According to HSE06-D3(BJ)//r2SCAN+rVV10, the etch step (*N)2(*NH)SiF + HF(g) + NH3(g) → (*N)(*NH)SiF2 + *NH + NH3(g) (HF breaking the Si-N back bond (to *N), with NH3 as the proton's relay) on a-Si3N4 with 4.3 NH2/nm² and 4.3 NH/nm² (reacting Si: initial d(Si-F) = 1.61 Å, d(Si-N) = 1.70, 1.78, 1.82 Å, 1.78 Å bond broken, 1.16 nm² supercell) (remark: not checked against measurements; its edge-sharing tetrahedra may be unusually reactive; one patch of a glass that a learned potential made; one site of one small amorphous model; other bonds change too; the surface is metastable, as it has a lower form) has a net energy change from isolated reactants to isolated products of -1.32 eV and a reaction energy ΔE_r (free reactants to adsorbed products, desorption excluded) of -1.57 eV.
At the PBE0-D3(BJ)/SMD//B3LYP-D4 level, the aqueous cleavage of the Si-H bond of SiH(NH2)2-H (a cluster model of hydrogen-rich nitride or polysilazane) by HF (3 extra explicit H2O, [etchant] = 1 M, associative pathway) (remark: this method missed its lab check) shows a ΔG of the product complex vs. separated reactants (25 °C) of -142.4 kJ mol⁻¹.
According to ωB97M-V/SMD//B3LYP-D4, hydrolytic Si–N scission mediated by aqueous NH3 in a Si(NH2)(OH)2-NHSiH3 cluster representing silicon nitride (3 extra explicit H2O, [etchant] = 1 M, associative pathway) (remark: this method missed its lab check) has a ΔE_elec of the reactant complex vs. separated reactants of -47.0 kJ mol⁻¹, an electronic energy of TS1 (Si–O bond formation and H transfer) relative to the separated reactants of -12.6 kJ mol⁻¹, an electronic energy of the first intermediate (adduct) relative to the separated reactants of -49.6 kJ mol⁻¹, an electronic energy of the hydrogen-transfer transition state (TS2) referenced to the infinitely separated reactants of -48.4 kJ mol⁻¹, an electronic energy of the second intermediate (adduct) relative to the isolated reactants of -74.2 kJ mol⁻¹ and an electronic energy of TS3 (H transfer) relative to the separated reactants of -24.8 kJ mol⁻¹.
According to r²SCAN, an O vacancy near the interface of SiO2 on Si3N4 (model 2) (layer: amorphous SiO2, distance from interface 1: 5.4 Å, bonded atoms: 2 Si, Fermi level: VBM of a-Si3N4, reference: O2 molecules) (remark: one site in one model; the carrier is trapped on other atoms nearby; its rebonding leaves an atom further out short of a bond; not checked against measurements) has an E_f (q = +1) of 6.13 eV.
At the rev-vdW-DF2 level, H2O2* dissociation to 2 OH* on Ir(111) pre-covered with 7.8 Cl atoms/nm² (1.03 nm² of surface per periodic cell) (remark: this method missed its lab check on clean surfaces' barriers; the layer rearranges into a higher form than its reference, and a lower one may exist; the saddle has no imaginary mode on a rigid slab; the search may have missed a lower arrangement of the layer; the saddle is mainly another motion than the bond's breaking) shows a reaction barrier measured from the adsorbed reactant of 0.19 eV and a transition-state energy relative to the separately adsorbed products of 2.05 eV.
At the DD-r2SCAN level, As_Al in wurtzite aluminium nitride in P63mc, No. 186 (total magnetic moment 0 μB for q = 0 and 1 μB for q = -1) (remark: one charge is never the lowest (negative U)) shows a total mass-weighted distortion ΔQ (0/-1) of 3.53 amu^½ Å and a maximum displacement of any atom between the q = 0 and q = -1 geometries of 0.37 Å.
At the RPBE//rev-vdW-DF2 level, TiCpCl3 adsorbed on Si-terminated C54-TiSi2(111) precovered with 8.8 Si per nm² (1.82 nm² cell) (remark: the same calculation in rev-vdW-DF2 missed its lab check on clean surfaces; the search may have missed a lower arrangement of the layer) shows a ΔE_ads (negative for stable adsorption) of 0.30 eV.
According to r²SCAN, one additional Cl atom incorporated in an amorphous Ta4N matrix (single supercell, most stable site, Ta neighbour distances 2.47, 2.54, 2.64, 2.64, 2.70 Å) (remark: a most stable site has a host atom moved to another place, and a lower one may have been missed; a learned potential made the glass) has an atoms-in-molecules (AIM) net charge on the Cl atom of -0.87 e, a partial atomic volume Ω_Cl (rough estimate) of 12.2 Å^3 and a Δr_max over all host atoms (found for Ta) of 1.74 Å.
According to optB88-vdW//rev-vdW-DF2, CH3CH2OH(ads) → CH3CHOH(ads) + H(ads) on Rh(111) at a F precoverage of 9.9 nm⁻² (1.01 nm² of surface per periodic cell) (remark: the same calculation in rev-vdW-DF2 missed its lab check on clean surfaces' barriers; includes a transfer of charge that depends on the cell, and is probably overstated) has a transition-state energy relative to the separately adsorbed products of 1.27 eV.
According to r²SCAN, the (Va_Si + B_C) complex in 4H-carborundum (at the h site of C and the k site of Si, spin moment 1 μB in charge state -2 and 0 μB in charge state -3) (remark: the same atoms are lower as another defect; such values missed their lab check) has a relaxation energy in charge state -2, from the equilibrium geometry of charge state -3 of 0.27 eV, a S (q = -2, from the q = -3 geometry) of 3.6, an effective vibrational quantum ħΩ at charge -2 along the generalized coordinate Q between charge states -2 and -3 of 63 meV, a relaxation energy in charge state -3, from the equilibrium geometry of charge state -2 of 0.30 eV, a S (q = -3, from the q = -2 geometry) of 3.8 and an effective vibrational quantum ħΩ at charge -3 along the generalized coordinate Q between charge states -2 and -3 of 67 meV.
At the DD-PBE0 on HSE06 geometries level, S on Si's site next to Te on Si's site in diamond cubic Si in Fd-3m (charge +1, spin 1/2, about Cs symmetry, nucleus: Si with 1 S at 2.31 Å and 3 Si at 2.33 to 2.35 Å, with the most spin, mean of 2 alike) (remark: probably depends on the cell's size; sensitive to the k-mesh) shows a spin density integrated over the atom's Voronoi cell of 0.081 electrons.
At the RPBE-D3//r2SCAN+rVV10 level, RuCp2 adsorbed on fluorinated α-Al2O3(1-102), with 8.2 terminal F and 8.2 bridging F per nm² (associative (non-dissociative) adsorption at 0.82 nm⁻²) (remark: not checked against measurements; the clean slab may have lower forms; the surface is metastable, as it has a lower form; a bond of the surface opens) shows a binding energy to the surface (negative if bound) of -2.49 eV.
According to HSE06 on r2SCAN geometries, an In atom (bonded to 6 O; 3.83 Å from the defect) at an O vacancy with one H 2.8 Å away (charge -1; as H on metal; the missing O was bonded to 2 In and 2 Ga; the metals nearest to the vacant site are In at 1.8 Å, Ga at 1.9 Å, In at 2.2 Å, Ga at 2.5 Å and Ga at 3.6 Å) in amorphous indium gallium oxide with an atomic In:Ga ratio of 2:1 (remark: such values missed their lab check, which had only other elements; a learned potential made the glass; metals trap two of the electrons, and in HSE06 such forms are almost never as stable as charge +1; includes a lasting rearrangement of the glass) has a ¹¹⁵In C_Q of -245 MHz.
At the PBEsol + harmonic transition-state theory on rescaled r2SCAN geometries and vibrations level, C migration by the interstitial mechanism in Zr in P63/mmc (in the slowest direction, along [001]) (remark: the same calculation in r2SCAN missed its lab check on diffusivities) shows a log10 of the diffusion coefficient in m²/s at 100 °C of -35.9, a log10 of the diffusion coefficient in m²/s at 400 °C of -22.5, a log10 of the diffusion coefficient in m²/s at 800 °C of -16.2, an apparent activation energy of the diffusion coefficient at 400 °C of 2.23 eV and a log10 D_0 (D_0 in m²/s, T = 400 °C) of -5.8.
According to ωB97M-V/SMD//B3LYP-D4 with no outer waters, the binding of H3SiO4⁻ to [Pb(H3SiO4)(H2O)3]⁺ in water to form [Pb(H3SiO4)2(H2O)2] and H2O (ligand, in any protonation state: silicate) (remark: this method missed its lab check; the method's mean absolute error on like measurements is 9.3 log units) has a log10 of the stability constant at 25 °C of 8.5 and a Δ_rG° at 25 °C of -48.3 kJ mol⁻¹.
At the DD-r2SCAN + one-dimensional multiphonon theory with HSE06 coupling level, Ti_Zr in m-zirconium oxide (total magnetic moment 1 μB for q = +1 and 0 μB for q = 0) (remark: the same atoms are lower as another defect; the host also self-traps holes; from an extrapolated curve; near or past the s-wave limit, so it only shows fast capture; such values missed their lab check badly, and real capture can be far faster) shows a direct MPE hole capture cross section at 300 K (initial charge 0) of 5.8e-14 cm².
According to r2SCAN+rVV10//rev-vdW-DF2, AlH(CH3)2 adsorbed on Al/Sc-terminated Al3Sc(111) precovered with 2.5 (MeCp) per nm² (2.03 nm² of surface per periodic cell) (remark: the same calculation in rev-vdW-DF2 missed its lab check on clean surfaces; the surface itself rearranges; the layer rearranges into a higher form than its reference, and a lower one may exist; may include a further rebuilding of the surface) has a ΔE_ads (negative for stable adsorption) of -1.37 eV.
According to LDA, monoclinic P21/c Hf0.25Zr0.75O2 with 12.5% cation-site Y doping and 3.12% of O sites vacant for charge compensation (zero pressure, one Zr21Hf7Y4O62 SQS) (remark: not checked against measurements; a more distorted form of the stress-free polar phase is lower) has a relative energy with respect to the ferroelectric Pca2_1 phase of -32.6 meV per formula unit.
According to TASK on r2SCAN geometries, 4H-SiC (P63mc) with O on 6.25% of the Si sites (3.0×10²¹ cm⁻³) (periodic array of neutral dopants, site beside 4 C (quasi-cubic), at the undoped r2SCAN lattice, site symmetry m, no spin-orbit coupling) (remark: not checked against measurements; the structure may be peculiar to so small a cell; another form is close in energy, and other methods may prefer it) has a calculated energy gap between the highest occupied and lowest unoccupied bands of the doped cell on the k-point mesh of 2.406 eV.
According to HSE06 on r2SCAN geometries, an O atom (bonded to 3 Ga; 2.46 Å from the defect) at interstitial H (charge -1; as H on metal; nearest metals Ga at 1.6 Å, Ga at 1.8 Å, Ga at 3.3 Å, Ga at 3.3 Å and Ga at 3.4 Å) in amorphous Ga2O3 (remark: such values missed their lab check; a learned potential made the glass; usually not the lowest form at this charge) has a ¹⁷O QCC (C_Q) of 5.86 MHz.
At the GGA-PBEsol level, randomly distributed Lu_Si substitutional defects in LuSi (lutetium monosilicide) in Cmcm, No. 63 (c = 6.2/100 per lattice site, or 12% relative to Si sites only) (remark: many defects may have changed form on relaxing; a cell changed shape, which a film might not allow) shows a closest Si···Si contact of 2.39 Å, a closest Si···Lu contact of 2.64 Å and a closest Lu···Lu contact of 2.82 Å.
At the PBEsol on rescaled r2SCAN geometries level, He_i in IrSi (iridium monosilicide) in Pnma, No. 62 (He(g) → He at the minimum-energy site, neighbors: 4 Si, 5 Ir) (remark: not checked against measurements) shows an E_sol (no ZPE) of 3.23 eV and a ZPE-corrected solution energy (ZPE from r2SCAN) of 3.37 eV.
At the rev-vdW-DF2 with HSE06 band edges level, Se_O in cubic scandium(III) oxide (atoms exchanged with reservoirs of the pure elements) (remark: not checked against measurements) shows a formation energy with the Fermi level at midgap of 6.16 eV and a ground-state defect charge for E_F − E_V = E_g/2 of 0.00 e.
According to HSE06 on r2SCAN geometries, an In atom (bonded to 6 O; 3.94 Å from the defect) at an O vacancy (charge 0; the missing O was bonded to 2 In and 2 Zn; nearest metals Zn at 1.5 Å, In at 1.9 Å, In at 2.0 Å, Zn at 2.9 Å and Zn at 3.5 Å) in amorphous multicomponent oxide with In, Ga and Zn cations in a mole ratio of 5:1:3 (remark: such values missed their lab check, which had only other elements; a learned potential made the glass; the structure isn't a minimum in HSE06) has a ¹¹⁵In C_Q of -157 MHz.